Relaxed structures from a DFT study of these cases:
- a 2-atom Re cluster on bare θ-TaN(0001), ending in Ta
- a single Re adatom on bare θ-TaN(0001), ending in Ta
- a 3-atom Re cluster on bare θ-TaN(0001), ending in Ta
- a 4-atom Re cluster on bare θ-TaN(0001), ending in Ta
- a 5-atom Re cluster on bare θ-TaN(0001), ending in Ta
- a 6-atom Re cluster on bare θ-TaN(0001), ending in Ta

They can include metastable forms and reference structures, such as a clean host or a free molecule. Learned potentials proposed many of the starting structures, and made any amorphous part.

A slab (N36Re4Ta48), relaxed in PBEsol with the first 36 atoms held:
88
Lattice="10.1499 0 0 -5.0749 8.79 0 0 0 27.1" pbc="T T F"
Ta 0 0 2
Ta 5.075 0 2
Ta 2.537 1.465 2
Ta 7.612 1.465 2
Ta 0 2.93 2
Ta 5.075 2.93 2
Ta -2.538 4.395 2
Ta 2.537 4.395 2
Ta 0 5.86 2
Ta 5.075 5.86 2
Ta -2.538 7.325 2
Ta 2.537 7.325 2
N 3.383 0 3.44
N 8.458 0 3.44
N 0.846 1.465 3.44
N 5.921 1.465 3.44
N -1.692 2.93 3.44
N 3.383 2.93 3.44
N 0.846 4.395 3.44
N 5.921 4.395 3.44
N -1.692 5.86 3.44
N 3.383 5.86 3.44
N -4.229 7.325 3.44
N 0.846 7.325 3.44
Ta 0 0 4.88
Ta 5.075 0 4.88
Ta 2.537 1.465 4.88
Ta 7.612 1.465 4.88
Ta 0 2.93 4.88
Ta 5.075 2.93 4.88
Ta -2.538 4.395 4.88
Ta 2.537 4.395 4.88
Ta 0 5.86 4.88
Ta 5.075 5.86 4.88
Ta -2.538 7.325 4.88
Ta 2.537 7.325 4.88
N 8.456 0.004 6.315
N 0.844 1.468 6.315
N 5.924 1.466 6.316
N -1.693 2.931 6.325
N 3.388 2.933 6.311
N 0.843 4.393 6.316
N 5.924 4.398 6.32
N -1.696 5.859 6.32
N 3.385 5.857 6.312
N -4.228 7.322 6.318
N 0.84 7.322 6.311
N -1.691 8.787 6.312
Ta -0.002 0.003 7.745
Ta 5.071 0.002 7.749
Ta 2.544 1.469 7.737
Ta 2.537 4.399 7.749
Ta 2.53 7.321 7.737
Ta 7.611 1.466 7.771
Ta -0.001 2.932 7.771
Ta 5.084 2.935 7.756
Ta -2.537 4.394 7.777
Ta -0.009 5.855 7.756
Ta 5.077 5.857 7.763
Ta -2.536 7.322 7.763
N 3.409 2.972 9.134
N 3.375 5.842 9.143
N 0.796 7.324 9.134
N -1.672 8.788 9.143
N 0.852 1.47 9.156
N 5.913 1.465 9.168
N -1.69 2.927 9.221
N 0.849 4.402 9.168
N 5.931 4.394 9.189
N -1.696 5.85 9.189
N -4.222 7.312 9.164
N 3.375 8.787 9.156
Ta 2.603 1.507 10.551
Ta 5.111 2.937 10.624
Ta 2.54 4.37 10.619
Ta -0.024 5.832 10.624
Ta 2.468 7.289 10.551
Ta -5.043 8.735 10.588
Ta 0.02 8.775 10.619
Ta 7.611 1.42 10.676
Ta 0.04 2.909 10.676
Ta -2.537 4.395 10.666
Ta 5.04 5.87 10.675
Ta -2.529 7.36 10.675
Re 1.389 0.871 12.629
Re 3.626 8.022 12.629
Re -0.938 1.624 12.741
Re -4.182 7.243 12.693

A slab (N36Re4Ta48), relaxed in PBEsol with the first 36 atoms held:
88
Lattice="10.1499 0 0 -5.0749 8.79 0 0 0 27.1" pbc="T T F"
Ta 0 0 2
Ta 5.075 0 2
Ta 2.537 1.465 2
Ta 7.612 1.465 2
Ta 0 2.93 2
Ta 5.075 2.93 2
Ta -2.538 4.395 2
Ta 2.537 4.395 2
Ta 0 5.86 2
Ta 5.075 5.86 2
Ta -2.538 7.325 2
Ta 2.537 7.325 2
N 3.383 0 3.44
N 8.458 0 3.44
N 0.846 1.465 3.44
N 5.921 1.465 3.44
N -1.692 2.93 3.44
N 3.383 2.93 3.44
N 0.846 4.395 3.44
N 5.921 4.395 3.44
N -1.692 5.86 3.44
N 3.383 5.86 3.44
N -4.229 7.325 3.44
N 0.846 7.325 3.44
Ta 0 0 4.88
Ta 5.075 0 4.88
Ta 2.537 1.465 4.88
Ta 7.612 1.465 4.88
Ta 0 2.93 4.88
Ta 5.075 2.93 4.88
Ta -2.538 4.395 4.88
Ta 2.537 4.395 4.88
Ta 0 5.86 4.88
Ta 5.075 5.86 4.88
Ta -2.538 7.325 4.88
Ta 2.537 7.325 4.88
N 3.383 0 6.315
N 8.458 0.001 6.318
N 0.845 1.466 6.318
N 5.921 1.465 6.318
N -1.692 2.93 6.325
N 3.381 2.93 6.313
N 0.845 4.394 6.318
N 5.921 4.395 6.318
N -1.692 5.859 6.318
N 3.383 5.86 6.315
N -4.228 7.323 6.313
N 0.847 7.327 6.313
Ta 5.067 2.93 7.75
Ta 0.003 5.867 7.75
Ta -5.071 8.784 7.75
Ta 5.073 0.006 7.756
Ta 2.533 1.46 7.756
Ta 7.611 1.463 7.763
Ta 0.002 2.93 7.763
Ta -2.539 4.397 7.763
Ta 2.533 4.4 7.756
Ta 5.073 5.854 7.756
Ta -2.532 7.324 7.756
Ta 2.543 7.326 7.756
N 0.863 1.438 9.148
N 5.888 1.463 9.148
N 0.863 4.422 9.148
N 5.888 4.396 9.148
N -1.677 5.889 9.148
N 3.398 8.761 9.148
N 3.383 0 9.178
N -1.692 2.93 9.195
N 3.34 2.93 9.16
N 3.383 5.86 9.178
N -4.208 7.288 9.16
N 0.867 7.362 9.16
Ta 5.064 0.02 10.637
Ta 2.526 1.445 10.637
Ta 4.96 2.93 10.599
Ta 2.525 4.414 10.637
Ta 5.063 5.84 10.637
Ta 0.057 5.959 10.599
Ta -2.515 7.324 10.637
Ta 2.561 7.326 10.637
Ta -5.018 8.691 10.599
Ta 7.604 1.451 10.655
Ta 0.016 2.93 10.655
Ta -2.546 4.409 10.655
Re 9.313 1.447 12.547
Re 6.746 2.929 12.547
Re -0.836 4.412 12.548
Re 8.457 2.929 14.168

A slab (N36Re4Ta48), relaxed in PBEsol with the first 36 atoms held:
88
Lattice="10.1499 0 0 -5.0749 8.79 0 0 0 27.1" pbc="T T F"
Ta 0 0 2
Ta 5.075 0 2
Ta 2.537 1.465 2
Ta 7.612 1.465 2
Ta 0 2.93 2
Ta 5.075 2.93 2
Ta -2.538 4.395 2
Ta 2.537 4.395 2
Ta 0 5.86 2
Ta 5.075 5.86 2
Ta -2.538 7.325 2
Ta 2.537 7.325 2
N 3.383 0 3.44
N 8.458 0 3.44
N 0.846 1.465 3.44
N 5.921 1.465 3.44
N -1.692 2.93 3.44
N 3.383 2.93 3.44
N 0.846 4.395 3.44
N 5.921 4.395 3.44
N -1.692 5.86 3.44
N 3.383 5.86 3.44
N -4.229 7.325 3.44
N 0.846 7.325 3.44
Ta 0 0 4.88
Ta 5.075 0 4.88
Ta 2.537 1.465 4.88
Ta 7.612 1.465 4.88
Ta 0 2.93 4.88
Ta 5.075 2.93 4.88
Ta -2.538 4.395 4.88
Ta 2.537 4.395 4.88
Ta 0 5.86 4.88
Ta 5.075 5.86 4.88
Ta -2.538 7.325 4.88
Ta 2.537 7.325 4.88
N 8.458 0.002 6.314
N 0.844 1.464 6.314
N 5.92 1.465 6.314
N -1.69 2.93 6.314
N 3.382 2.929 6.315
N 0.846 4.395 6.314
N 5.922 4.395 6.315
N -1.69 5.861 6.314
N 3.382 5.862 6.315
N -4.229 7.325 6.314
N 0.844 7.326 6.314
N -1.692 8.788 6.314
Ta 5.078 0.001 7.758
Ta 2.536 1.463 7.753
Ta 7.61 1.463 7.758
Ta -0.001 2.933 7.758
Ta 5.075 2.929 7.757
Ta -2.535 4.395 7.753
Ta 2.536 4.395 7.757
Ta -0.001 5.857 7.758
Ta 5.075 5.861 7.757
Ta -2.54 7.327 7.758
Ta 2.536 7.327 7.753
Ta -5.072 8.789 7.758
N 3.374 2.915 9.142
N 5.939 4.396 9.142
N 3.375 5.876 9.142
N 8.467 0.027 9.163
N 0.819 1.459 9.163
N 5.928 1.452 9.164
N -1.673 2.91 9.163
N 0.831 4.395 9.164
N -1.673 5.881 9.163
N -4.222 7.338 9.164
N 0.819 7.331 9.163
N -1.683 8.764 9.163
Ta 5.036 0.012 10.632
Ta 2.496 1.395 10.603
Ta 7.621 1.505 10.632
Ta 0.03 2.902 10.632
Ta -2.457 4.395 10.603
Ta 0.03 5.888 10.632
Ta -2.528 7.286 10.632
Ta 2.497 7.395 10.603
Ta 5.036 8.778 10.632
Ta 5.074 2.931 10.663
Ta 2.538 4.395 10.663
Ta 5.075 5.859 10.663
Re 3.386 2.936 12.595
Re 5.914 4.395 12.595
Re 3.387 5.855 12.595
Re 4.229 4.395 14.259

A slab (N36Re4Ta48, net moment 3.2 μB), relaxed in r2SCAN+rVV10 with the first 36 atoms held:
88
Lattice="10.1499 0 0 -5.0749 8.79 0 0 0 27.1" pbc="T T F"
Ta 0 0 2
Ta 5.075 0 2
Ta 2.537 1.465 2
Ta 7.612 1.465 2
Ta 0 2.93 2
Ta 5.075 2.93 2
Ta -2.538 4.395 2
Ta 2.537 4.395 2
Ta 0 5.86 2
Ta 5.075 5.86 2
Ta -2.538 7.325 2
Ta 2.537 7.325 2
N 3.383 0 3.44
N 8.458 0 3.44
N 0.846 1.465 3.44
N 5.921 1.465 3.44
N -1.692 2.93 3.44
N 3.383 2.93 3.44
N 0.846 4.395 3.44
N 5.921 4.395 3.44
N -1.692 5.86 3.44
N 3.383 5.86 3.44
N -4.229 7.325 3.44
N 0.846 7.325 3.44
Ta 0 0 4.88
Ta 5.075 0 4.88
Ta 2.537 1.465 4.88
Ta 7.612 1.465 4.88
Ta 0 2.93 4.88
Ta 5.075 2.93 4.88
Ta -2.538 4.395 4.88
Ta 2.537 4.395 4.88
Ta 0 5.86 4.88
Ta 5.075 5.86 4.88
Ta -2.538 7.325 4.88
Ta 2.537 7.325 4.88
N 8.456 0.004 6.321
N 0.843 1.468 6.321
N 5.924 1.467 6.322
N -1.693 2.931 6.332
N 3.388 2.933 6.316
N 0.842 4.393 6.322
N 5.924 4.397 6.326
N -1.696 5.858 6.326
N 3.385 5.857 6.318
N -4.228 7.322 6.324
N 0.84 7.322 6.316
N -1.69 8.787 6.318
Ta 2.543 1.468 7.748
Ta 2.531 7.322 7.748
Ta -0.002 0.003 7.757
Ta 5.072 0.002 7.76
Ta 7.611 1.467 7.783
Ta -0.002 2.932 7.783
Ta 5.083 2.936 7.767
Ta -2.537 4.394 7.789
Ta 2.537 4.398 7.761
Ta -0.009 5.855 7.767
Ta 5.076 5.856 7.775
Ta -2.535 7.322 7.775
N 3.408 2.97 9.149
N 0.799 7.323 9.149
N 3.405 -0.001 9.163
N 0.851 1.471 9.176
N 5.913 1.467 9.185
N -1.691 2.928 9.241
N 0.848 4.402 9.185
N 5.93 4.394 9.206
N 3.373 5.841 9.163
N -1.695 5.851 9.206
N -4.222 7.312 9.181
N 3.376 8.789 9.176
Ta 2.61 1.506 10.576
Ta 2.534 4.364 10.648
Ta 2.465 7.282 10.576
Ta -5.042 8.733 10.613
Ta 0.028 8.778 10.648
Ta 7.61 1.423 10.706
Ta 0.037 2.911 10.706
Ta 5.113 2.933 10.654
Ta -2.544 4.405 10.695
Ta -0.022 5.829 10.654
Ta 5.041 5.87 10.702
Ta -2.529 7.359 10.702
Re 1.395 0.847 12.646
Re 3.644 8.004 12.646
Re -4.161 7.208 12.741
Re -0.939 1.626 12.778

A slab (N36Re4Ta48), relaxed in RPBE with the first 36 atoms held:
88
Lattice="10.1499 0 0 -5.0749 8.79 0 0 0 27.1" pbc="T T F"
Ta 0 0 2
Ta 5.075 0 2
Ta 2.537 1.465 2
Ta 7.612 1.465 2
Ta 0 2.93 2
Ta 5.075 2.93 2
Ta -2.538 4.395 2
Ta 2.537 4.395 2
Ta 0 5.86 2
Ta 5.075 5.86 2
Ta -2.538 7.325 2
Ta 2.537 7.325 2
N 3.383 0 3.44
N 8.458 0 3.44
N 0.846 1.465 3.44
N 5.921 1.465 3.44
N -1.692 2.93 3.44
N 3.383 2.93 3.44
N 0.846 4.395 3.44
N 5.921 4.395 3.44
N -1.692 5.86 3.44
N 3.383 5.86 3.44
N -4.229 7.325 3.44
N 0.846 7.325 3.44
Ta 0 0 4.88
Ta 5.075 0 4.88
Ta 2.537 1.465 4.88
Ta 7.612 1.465 4.88
Ta 0 2.93 4.88
Ta 5.075 2.93 4.88
Ta -2.538 4.395 4.88
Ta 2.537 4.395 4.88
Ta 0 5.86 4.88
Ta 5.075 5.86 4.88
Ta -2.538 7.325 4.88
Ta 2.537 7.325 4.88
N 8.457 0.003 6.344
N 0.843 1.468 6.344
N 5.925 1.467 6.344
N 3.388 2.933 6.338
N 0.842 4.392 6.344
N 5.924 4.398 6.348
N -1.696 5.859 6.348
N 3.385 5.858 6.34
N -4.228 7.323 6.347
N 0.841 7.322 6.338
N -1.691 8.787 6.34
N -1.692 2.931 6.353
Ta -0.002 0.003 7.805
Ta 5.072 0.002 7.803
Ta 2.543 1.468 7.792
Ta 7.612 1.467 7.827
Ta -0.001 2.931 7.827
Ta 5.083 2.935 7.81
Ta -2.537 4.394 7.832
Ta 2.537 4.398 7.803
Ta -0.009 5.855 7.81
Ta 5.077 5.857 7.819
Ta -2.537 7.322 7.819
Ta 2.532 7.322 7.792
N 0.851 1.469 9.244
N 3.407 2.968 9.216
N 3.374 5.841 9.227
N 0.801 7.323 9.215
N -1.671 8.788 9.227
N 3.377 8.788 9.244
N 5.915 1.466 9.251
N -1.691 2.929 9.307
N 0.848 4.401 9.251
N 5.93 4.394 9.273
N -1.696 5.851 9.273
N -4.224 7.316 9.254
Ta 2.604 1.504 10.661
Ta 5.11 2.936 10.735
Ta 2.537 4.369 10.729
Ta -0.022 5.833 10.735
Ta 2.471 7.287 10.661
Ta -5.045 8.739 10.714
Ta 0.023 8.777 10.728
Ta 7.611 1.425 10.794
Ta 0.034 2.911 10.794
Ta -2.541 4.401 10.779
Ta 5.041 5.868 10.792
Ta -2.528 7.358 10.792
Re 1.41 0.87 12.791
Re 3.618 8 12.791
Re -0.944 1.634 12.915
Re -4.164 7.214 12.867

A slab (N36Re4Ta48, net moment 6.4 μB), relaxed in r2SCAN+rVV10 with the first 36 atoms held:
88
Lattice="10.1499 0 0 -5.0749 8.79 0 0 0 27.1" pbc="T T F"
Ta 0 0 2
Ta 5.075 0 2
Ta 2.537 1.465 2
Ta 7.612 1.465 2
Ta 0 2.93 2
Ta 5.075 2.93 2
Ta -2.538 4.395 2
Ta 2.537 4.395 2
Ta 0 5.86 2
Ta 5.075 5.86 2
Ta -2.538 7.325 2
Ta 2.537 7.325 2
N 3.383 0 3.44
N 8.458 0 3.44
N 0.846 1.465 3.44
N 5.921 1.465 3.44
N -1.692 2.93 3.44
N 3.383 2.93 3.44
N 0.846 4.395 3.44
N 5.921 4.395 3.44
N -1.692 5.86 3.44
N 3.383 5.86 3.44
N -4.229 7.325 3.44
N 0.846 7.325 3.44
Ta 0 0 4.88
Ta 5.075 0 4.88
Ta 2.537 1.465 4.88
Ta 7.612 1.465 4.88
Ta 0 2.93 4.88
Ta 5.075 2.93 4.88
Ta -2.538 4.395 4.88
Ta 2.537 4.395 4.88
Ta 0 5.86 4.88
Ta 5.075 5.86 4.88
Ta -2.538 7.325 4.88
Ta 2.537 7.325 4.88
N 8.458 0.002 6.32
N 0.844 1.464 6.32
N 5.921 1.465 6.321
N -1.69 2.929 6.32
N 3.382 2.929 6.322
N 0.845 4.395 6.321
N 5.922 4.395 6.322
N -1.69 5.861 6.32
N 3.382 5.862 6.322
N -4.229 7.325 6.321
N 0.844 7.327 6.32
N -1.692 8.788 6.32
Ta 5.076 0.001 7.769
Ta 2.536 1.463 7.764
Ta 7.611 1.465 7.769
Ta 0 2.931 7.769
Ta 5.075 2.929 7.769
Ta -2.535 4.395 7.764
Ta 2.536 4.395 7.769
Ta 0 5.859 7.769
Ta 5.075 5.861 7.769
Ta -2.539 7.325 7.769
Ta 2.536 7.327 7.764
Ta -5.074 8.789 7.769
N 8.464 0.024 9.182
N 0.822 1.458 9.182
N 5.928 1.453 9.182
N -1.674 2.913 9.182
N 3.376 2.917 9.16
N 0.832 4.395 9.182
N 5.935 4.395 9.16
N -1.674 5.877 9.182
N 3.376 5.873 9.16
N -4.222 7.337 9.182
N 0.822 7.332 9.182
N -1.686 8.766 9.182
Ta 2.495 1.391 10.631
Ta -2.453 4.395 10.631
Ta 2.495 7.399 10.631
Ta 5.04 0.013 10.66
Ta 7.618 1.502 10.66
Ta 0.029 2.906 10.66
Ta 5.073 2.933 10.689
Ta 2.54 4.395 10.689
Ta 0.029 5.884 10.66
Ta 5.073 5.857 10.689
Ta -2.532 7.288 10.66
Ta 5.04 8.777 10.66
Re 3.383 2.931 12.629
Re 5.92 4.395 12.629
Re 3.384 5.86 12.629
Re 4.229 4.395 14.299

A slab (N36Re4Ta48, net moment 1.8 μB), relaxed in RPBE with the first 36 atoms held:
88
Lattice="10.1499 0 0 -5.0749 8.79 0 0 0 27.1" pbc="T T F"
Ta 0 0 2
Ta 5.075 0 2
Ta 2.537 1.465 2
Ta 7.612 1.465 2
Ta 0 2.93 2
Ta 5.075 2.93 2
Ta -2.538 4.395 2
Ta 2.537 4.395 2
Ta 0 5.86 2
Ta 5.075 5.86 2
Ta -2.538 7.325 2
Ta 2.537 7.325 2
N 3.383 0 3.44
N 8.458 0 3.44
N 0.846 1.465 3.44
N 5.921 1.465 3.44
N -1.692 2.93 3.44
N 3.383 2.93 3.44
N 0.846 4.395 3.44
N 5.921 4.395 3.44
N -1.692 5.86 3.44
N 3.383 5.86 3.44
N -4.229 7.325 3.44
N 0.846 7.325 3.44
Ta 0 0 4.88
Ta 5.075 0 4.88
Ta 2.537 1.465 4.88
Ta 7.612 1.465 4.88
Ta 0 2.93 4.88
Ta 5.075 2.93 4.88
Ta -2.538 4.395 4.88
Ta 2.537 4.395 4.88
Ta 0 5.86 4.88
Ta 5.075 5.86 4.88
Ta -2.538 7.325 4.88
Ta 2.537 7.325 4.88
N 8.457 0.002 6.342
N 0.845 1.464 6.342
N 5.92 1.465 6.342
N -1.69 2.93 6.342
N 3.382 2.929 6.343
N 0.846 4.395 6.342
N 5.922 4.395 6.343
N -1.69 5.86 6.342
N 3.382 5.861 6.343
N -4.23 7.325 6.342
N 0.845 7.326 6.342
N -1.692 8.788 6.342
Ta 5.077 0.001 7.812
Ta 2.537 1.465 7.807
Ta 7.61 1.464 7.812
Ta -0.001 2.932 7.812
Ta 5.075 2.929 7.815
Ta -2.537 4.395 7.807
Ta 2.537 4.395 7.815
Ta -0.001 5.858 7.812
Ta 5.075 5.861 7.815
Ta -2.54 7.327 7.812
Ta 2.537 7.325 7.807
Ta -5.073 8.789 7.812
N 8.464 0.024 9.246
N 0.822 1.458 9.246
N 5.926 1.455 9.248
N -1.674 2.913 9.246
N 3.375 2.917 9.229
N 0.834 4.395 9.248
N 5.936 4.395 9.229
N -1.674 5.877 9.246
N 3.375 5.873 9.229
N -4.224 7.335 9.248
N 0.822 7.332 9.246
N -1.686 8.766 9.246
Ta 5.038 0.012 10.743
Ta 2.495 1.393 10.712
Ta 7.62 1.503 10.743
Ta 0.029 2.904 10.743
Ta -2.454 4.395 10.712
Ta 0.029 5.886 10.743
Ta -2.53 7.287 10.743
Ta 2.495 7.397 10.712
Ta 5.038 8.778 10.743
Ta 5.074 2.932 10.787
Ta 2.539 4.395 10.787
Ta 5.074 5.859 10.787
Re 3.378 2.921 12.759
Re 5.932 4.395 12.758
Re 3.378 5.87 12.759
Re 4.229 4.395 14.452

A slab (N36Re5Ta48), relaxed in PBEsol with the first 36 atoms held:
89
Lattice="10.1499 0 0 -5.0749 8.79 0 0 0 27.1" pbc="T T F"
Ta 0 0 2
Ta 5.075 0 2
Ta 2.537 1.465 2
Ta 7.612 1.465 2
Ta 0 2.93 2
Ta 5.075 2.93 2
Ta -2.538 4.395 2
Ta 2.537 4.395 2
Ta 0 5.86 2
Ta 5.075 5.86 2
Ta -2.538 7.325 2
Ta 2.537 7.325 2
N 3.383 0 3.44
N 8.458 0 3.44
N 0.846 1.465 3.44
N 5.921 1.465 3.44
N -1.692 2.93 3.44
N 3.383 2.93 3.44
N 0.846 4.395 3.44
N 5.921 4.395 3.44
N -1.692 5.86 3.44
N 3.383 5.86 3.44
N -4.229 7.325 3.44
N 0.846 7.325 3.44
Ta 0 0 4.88
Ta 5.075 0 4.88
Ta 2.537 1.465 4.88
Ta 7.612 1.465 4.88
Ta 0 2.93 4.88
Ta 5.075 2.93 4.88
Ta -2.538 4.395 4.88
Ta 2.537 4.395 4.88
Ta 0 5.86 4.88
Ta 5.075 5.86 4.88
Ta -2.538 7.325 4.88
Ta 2.537 7.325 4.88
N 8.46 0.007 6.316
N 0.844 1.467 6.314
N 5.924 1.464 6.318
N -1.695 2.934 6.323
N 3.386 2.928 6.312
N 0.842 4.392 6.314
N 5.926 4.393 6.318
N -1.694 5.854 6.323
N 3.38 5.859 6.307
N -4.228 7.33 6.311
N 0.841 7.324 6.312
N -1.689 8.789 6.313
Ta 2.541 1.464 7.749
Ta 2.532 4.386 7.745
Ta 5.071 5.864 7.737
Ta 2.531 7.331 7.737
Ta 0.007 0.005 7.755
Ta 5.078 0 7.758
Ta 7.619 1.47 7.771
Ta -0.004 2.933 7.765
Ta 5.082 2.926 7.756
Ta 7.608 4.394 7.784
Ta -0.006 5.854 7.759
Ta -2.537 7.327 7.752
N 3.388 2.901 9.142
N 3.346 5.861 9.113
N -4.224 7.324 9.146
N 0.836 7.33 9.141
N 3.404 0.022 9.151
N 8.464 0.015 9.172
N 5.945 1.436 9.174
N 0.855 1.494 9.162
N -1.69 2.94 9.205
N 0.851 4.371 9.159
N 5.886 4.407 9.186
N -1.683 5.856 9.191
Ta 0.04 0.029 10.643
Ta 2.56 1.454 10.61
Ta -0.013 2.92 10.639
Ta 5.076 2.882 10.617
Ta 2.528 4.317 10.62
Ta 0.027 5.84 10.644
Ta 4.963 5.863 10.566
Ta -2.499 7.348 10.626
Ta 2.51 7.346 10.593
Ta 0.013 8.763 10.645
Ta 7.61 1.463 10.659
Ta -2.565 4.444 10.757
Re 2.842 5.842 12.644
Re -1.584 6.02 12.581
Re 4.896 4.528 12.668
Re 6.126 6.688 12.724
Re 4.009 8.002 12.714

A slab (N36Re5Ta48), relaxed in PBEsol with the first 36 atoms held:
89
Lattice="10.1499 0 0 -5.0749 8.79 0 0 0 27.1" pbc="T T F"
Ta 0 0 2
Ta 5.075 0 2
Ta 2.537 1.465 2
Ta 7.612 1.465 2
Ta 0 2.93 2
Ta 5.075 2.93 2
Ta -2.538 4.395 2
Ta 2.537 4.395 2
Ta 0 5.86 2
Ta 5.075 5.86 2
Ta -2.538 7.325 2
Ta 2.537 7.325 2
N 3.383 0 3.44
N 8.458 0 3.44
N 0.846 1.465 3.44
N 5.921 1.465 3.44
N -1.692 2.93 3.44
N 3.383 2.93 3.44
N 0.846 4.395 3.44
N 5.921 4.395 3.44
N -1.692 5.86 3.44
N 3.383 5.86 3.44
N -4.229 7.325 3.44
N 0.846 7.325 3.44
Ta 0 0 4.88
Ta 5.075 0 4.88
Ta 2.537 1.465 4.88
Ta 7.612 1.465 4.88
Ta 0 2.93 4.88
Ta 5.075 2.93 4.88
Ta -2.538 4.395 4.88
Ta 2.537 4.395 4.88
Ta 0 5.86 4.88
Ta 5.075 5.86 4.88
Ta -2.538 7.325 4.88
Ta 2.537 7.325 4.88
N 3.386 0.004 6.317
N 0.847 1.467 6.317
N 5.916 1.464 6.317
N -1.689 2.934 6.311
N 3.383 2.93 6.323
N 0.85 4.396 6.32
N 5.918 4.394 6.317
N -1.691 5.859 6.313
N 3.38 5.857 6.32
N 0.847 7.323 6.32
N 5.916 7.325 6.311
N 3.383 8.788 6.313
Ta -0.002 0.004 7.749
Ta 7.611 1.469 7.737
Ta -2.541 4.399 7.749
Ta -2.541 7.328 7.737
Ta 5.074 0.001 7.76
Ta 2.537 1.467 7.767
Ta 0.005 2.935 7.755
Ta 5.074 2.931 7.767
Ta 2.54 4.39 7.777
Ta 0.003 5.857 7.759
Ta 5.068 5.857 7.755
Ta 2.538 7.321 7.759
N 8.478 0.004 9.141
N -1.672 2.971 9.139
N -1.705 5.844 9.141
N 5.875 7.328 9.139
N 3.383 0.007 9.161
N 0.83 1.468 9.164
N 5.914 1.468 9.161
N 3.384 2.927 9.214
N 0.861 4.386 9.185
N 5.926 4.409 9.164
N 3.383 5.841 9.185
N 0.858 7.303 9.171
Ta 7.657 1.511 10.532
Ta -2.6 7.308 10.533
Ta 0.004 0.005 10.628
Ta 0.015 2.927 10.626
Ta 7.605 4.393 10.629
Ta -0.051 5.824 10.645
Ta 5.069 5.845 10.626
Ta 2.594 7.351 10.645
Ta 2.524 1.428 10.651
Ta 5.113 2.922 10.651
Ta 2.545 4.381 10.676
Ta 0.049 8.704 10.676
Re 6.628 0.76 12.715
Re 0.955 7.135 12.702
Re -1.436 7.823 12.716
Re 4.18 1.546 12.771
Re 5.07 0.006 14.396

A slab (N36Re5Ta48, net moment 4 μB), relaxed in r2SCAN+rVV10 with the first 36 atoms held:
89
Lattice="10.1499 0 0 -5.0749 8.79 0 0 0 27.1" pbc="T T F"
Ta 0 0 2
Ta 5.075 0 2
Ta 2.537 1.465 2
Ta 7.612 1.465 2
Ta 0 2.93 2
Ta 5.075 2.93 2
Ta -2.538 4.395 2
Ta 2.537 4.395 2
Ta 0 5.86 2
Ta 5.075 5.86 2
Ta -2.538 7.325 2
Ta 2.537 7.325 2
N 3.383 0 3.44
N 8.458 0 3.44
N 0.846 1.465 3.44
N 5.921 1.465 3.44
N -1.692 2.93 3.44
N 3.383 2.93 3.44
N 0.846 4.395 3.44
N 5.921 4.395 3.44
N -1.692 5.86 3.44
N 3.383 5.86 3.44
N -4.229 7.325 3.44
N 0.846 7.325 3.44
Ta 0 0 4.88
Ta 5.075 0 4.88
Ta 2.537 1.465 4.88
Ta 7.612 1.465 4.88
Ta 0 2.93 4.88
Ta 5.075 2.93 4.88
Ta -2.538 4.395 4.88
Ta 2.537 4.395 4.88
Ta 0 5.86 4.88
Ta 5.075 5.86 4.88
Ta -2.538 7.325 4.88
Ta 2.537 7.325 4.88
N 8.459 0.007 6.322
N 0.844 1.467 6.32
N 5.924 1.464 6.324
N -1.695 2.934 6.329
N 3.386 2.928 6.318
N 0.842 4.392 6.32
N 5.925 4.392 6.325
N -1.694 5.854 6.329
N 3.381 5.859 6.313
N -4.228 7.329 6.318
N 0.841 7.324 6.317
N -1.689 8.789 6.319
Ta 2.532 7.33 7.747
Ta 0.006 0.004 7.767
Ta 5.078 0 7.769
Ta 2.541 1.464 7.76
Ta 7.618 1.47 7.781
Ta -0.004 2.932 7.776
Ta 5.082 2.926 7.768
Ta 2.533 4.387 7.755
Ta 7.608 4.394 7.797
Ta -0.006 5.854 7.769
Ta 5.073 5.864 7.75
Ta -2.538 7.327 7.765
N 3.35 5.862 9.132
N 3.403 0.021 9.167
N 8.465 0.015 9.19
N 5.945 1.437 9.191
N 0.854 1.49 9.178
N -1.689 2.938 9.222
N 3.388 2.902 9.16
N 0.851 4.372 9.175
N 5.888 4.406 9.207
N -1.684 5.856 9.211
N -4.226 7.325 9.169
N 0.836 7.329 9.157
Ta 2.557 1.45 10.636
Ta 5.074 2.88 10.644
Ta 2.527 4.314 10.644
Ta 4.963 5.856 10.598
Ta 2.509 7.347 10.613
Ta 0.037 0.034 10.67
Ta 7.607 1.467 10.687
Ta -0.014 2.917 10.668
Ta 0.028 5.84 10.665
Ta -2.5 7.349 10.657
Ta 0.011 8.763 10.675
Ta -2.56 4.443 10.791
Re -1.574 6.033 12.609
Re 4.861 4.529 12.694
Re 2.803 5.85 12.663
Re 6.114 6.696 12.745
Re 3.998 8.009 12.741
